DFT results

Within HSE06 ΔSCF on r2SCAN+rVV10 geometries, a C atom (in C3H6O; bonded to 3 H and C; C-C 1.52 Å) of reacted acetone (inserted into a surface Si-O bond) on amorphous SiO₂ surface with OH at an areal density of 4.1 nm⁻² (coverage 0.69 per nm²) (remark: not checked against measurements; one small patch, and a learned potential made the glass; the surface is metastable, as it has a lower form; other products may be lower) is found to have a core-level C 1s binding-energy shift (relative to C bonded to 3 H and C in gaseous acetone) of -0.36 eV.

A C atom (in C5H16NSi2; bonded to 3 H and Si; one of 5 alike) of reacted SiMe3(NHSiMe3) (split into C5H16NSi2 (on Ru) and CH3 (on Ru)) on pristine Ru(0001) (coverage 0.99 per nm²) was studied in PBEsol ΔSCF on r2SCAN+rVV10 geometries (remark: not checked against measurements; other products may be lower), where its core-level C 1s binding-energy shift (relative to C bonded to 3 H and Si in gaseous SiMe3(NHSiMe3), after adding the adsorbate-free surface's work function) equals -0.46 eV.